Computed values

Compound & Symmetry & expt. & Theory & Formation energy per atom [eV per atom] \\
\hline
CsPbAsO4 & C2 & - & r²SCAN & -1.55 \\
rhombohedral CFLa2 & R-3m & - & GGA-PBEsol & -1.48 \\
monoclinic BCY & C2/m & - & r²SCAN+rVV10 & -0.60 \\
CdCl2·2H2O & C2/m & - & r²SCAN+D4 & -1.17 \\
tetragonal LaRhRuSi2 & I-4m2 & - & r²SCAN+rVV10 & -1.06 \\
rock-salt HLi & - & formation enthalpy = -21.61 kcal/mol, or -0.4686 eV/atom (rock-salt, 298 K) & r²SCAN+rVV10 & -0.48 \\
iron pyrite (FeS2) & - & formation enthalpy = -172 kJ/mol (pyrite, 298 K) & GGA-PBEsol & -0.71 \\
orthorhombic F9RbZr2 & Pnma & - & r²SCAN & -3.87 \\
rhombohedral AsInOSr & R3m & - & r²SCAN & -1.67 \\
PbHgP2Se6 & P-1 & - & r²SCAN & -0.30 \\
Sr2SnB6S12 & Cc & - & r²SCAN & -0.88 \\
orthorhombic BrClSr & Pnma & - & r²SCAN+rVV10 & -2.71 \\
orthorhombic ScTc & Pmma & - & r²SCAN & -0.03 \\
tetragonal STa3 & P4/nmm & - & r²SCAN & -0.52 \\
monoclinic Br6HgPb2 & C2/m & - & optB86b-vdW & -0.73 \\
trigonal CuLi6Si2 & P-3m1 & - & r²SCAN & -0.12 \\
double half-Heusler FeNiSb2Ti2 & - & - & r²SCAN & -0.58 \\
LaAuSb2 & P4/nmm & - & r²SCAN+rVV10 & -0.87 \\
Heusler InPd2Zr & - & - & r²SCAN & -0.75 \\
tetragonal LaLi2Pd2 & I4/mmm & - & r²SCAN & -0.55 \\
orthorhombic AuCs2I5Pd & Pmm2 & - & r²SCAN+rVV10 & -0.86 \\
rock-salt CsCl & Fm-3m & CsCl (Pm-3m): formation enthalpy = -438 kJ/mol (298 K) & r²SCAN+rVV10 & -2.30 \\
orthorhombic Cl2O3TeZn2 & Pccn & - & r²SCAN+D4 & -1.40 \\
trigonal HfLaO6Sb & P312 & - & HSE & -2.80 \\
hexagonal Ca7GeNi & P-6m2 & - & r²SCAN & -0.20 \\
hexagonal B2La & P6/mmm & - & r²SCAN & -0.26 \\
tetragonal C2Ni3Y3 & P-4m2 & - & r²SCAN & -0.40 \\
rutile O2Pb & - & formation enthalpy = -66.12 kcal/mol (β, 298 K) & rev-vdW-DF2 & -0.91 \\
hexagonal Bi5CsRh3 & P6/mmm & - & r²SCAN & -0.23 \\
tetragonal CdCl2Cs2I2 & I4/mmm & - & r²SCAN+rVV10 & -1.70 \\
monoclinic Ba2CeO5Rb2 & C2 & - & r²SCAN & -2.62 \\
Sn3Sb2 & R-3m & - & r²SCAN+rVV10 & 0.01 \\